Computed values

| Compound | Case | Theory | Remark | Energy of the heaped or upright form less the flat-lying form [eV] |
|---|---|---|---|---|
| supported Sb5 cluster on the bare (10-10) facet of ZnO in the wurtzite (B4) structure | prior to any reaction with the substrate | rev-vdW-DF2 | the same calculation in r2SCAN+rVV10 missed its lab check; the flat form isn't level | -0.05 |
| Bi_6 cluster on clean Si-Co-Si-trilayer-terminated CoSi₂(111) | prior to any reaction with the substrate | r2SCAN+rVV10 | this method missed its lab check; a larger cell may hold a lower, longer shape | 1.83 |
| a 4-atom W cluster on bare IrO2(110) | unreacted with the surface | RPBE | the same calculation in r2SCAN+rVV10 missed its lab check; may include a change of the surface itself; a larger cell may hold a lower, longer shape; rests on an intact structure that is metastable against reacting with the surface; the thin slab distorts | -0.36 |
| a 6-atom Sb cluster on bare rutile TiO2(110) | unreacted with the surface | rev-vdW-DF2 | the same calculation in r2SCAN+rVV10 missed its lab check; depends on the slab's thickness | -0.96 |
| 5-atom Mg cluster on bare β-Mo₂N(001) | prior to any reaction with the substrate | r2SCAN+rVV10 | this method missed its lab check; a larger cell may hold a lower, longer shape; the slab's magnetism may be an artefact | 1.15 |
| 2-atom platinum cluster adsorbed on θ-TaN(0001) whose next N sites are all filled by NH | prior to any reaction with the substrate | r2SCAN+rVV10 | this method missed its lab check; rests on an intact structure that is metastable against reacting with the surface; the program warned about an electronic state; the slab's magnetism may be an artefact; an idealized termination | -0.58 |
| a 2-atom Pt cluster on monolayer MoTe2 | unreacted with the surface | rev-vdW-DF2 | the same calculation in r2SCAN+rVV10 missed its lab check | 0.73 |
| 5-atom iron cluster on the (111) surface of rhodium | prior to any reaction with the substrate | DFT (PBEsol) | the same calculation in r2SCAN+rVV10 missed its lab check; its magnetic state differs between methods | 0.89 |
| Al_4/C54-TiSi₂(001) (bare) | prior to any reaction with the substrate | r2SCAN+rVV10 | this method missed its lab check; the thin slab distorts; the surface is metastable, as it has a lower form | 1.35 |
| Ru cluster of 3 atoms on the Si(111) surface, each top Si site bearing a single CH₃ | prior to any reaction with the substrate | DFT (PBEsol) | the same calculation in r2SCAN+rVV10 missed its lab check; may include a change of the surface itself; an atom lies within the surface; the lowest form lies wholly beneath the top layer; the two forms lie at unlike depths, so it's no preference of shape; the flat form isn't level | 11.15 |
| adsorbed tin cluster of 2 atoms on clean RuO₂(110) | prior to any reaction with the substrate | DFT (PBEsol) | the same calculation in r2SCAN+rVV10 missed its lab check; the slab's magnetism may be an artefact | 3.14 |
| adsorbed manganese cluster of 6 atoms on clean GaAs(110) | prior to any reaction with the substrate | HSE06+D3(BJ)//r2SCAN+rVV10 | the same calculation in r2SCAN+rVV10 missed its lab check; a larger cell may hold a lower, longer shape; rests on an intact structure that is metastable against reacting with the surface; its magnetic state differs between methods; the flat form isn't level | 0.09 |
| 4-atom antimony cluster on the (111) surface of aluminum | prior to any reaction with the substrate | r2SCAN+rVV10 | this method missed its lab check | 0.58 |
| adsorbed iron cluster of 3 atoms on clean NiAl(110) | prior to any reaction with the substrate | RPBE | the same calculation in r2SCAN+rVV10 missed its lab check; the heaped form may be barely stable, or a saddle | 1.38 |